Simulation summary

a rearranged form of amorphous Al2O3 with F, after adsorbing 7.2 HF per nm², 1.11 nm² cell
functional: HSE06//r²SCAN+rVV10
remark: a rebuilt layer, which a real surface needn't reach; one patch of a glass that a learned potential made
LUMO energy of the top half of the slab with respect to the vacuum level: -2.33 eV